We ran r2SCAN+D3(BJ)-ATM+SOC on the Lu2S2Te (010) surface in Immm (10.4 Å film) and found that its ionization potential (IP) is 5.70 eV.

When the Ag2Cr2SiS6 (010) surface in C2/m (15.4 Å film) is calculated with DFT-r2SCAN (remark: not the ground state), the ionization potential (IP) is 5.44 eV.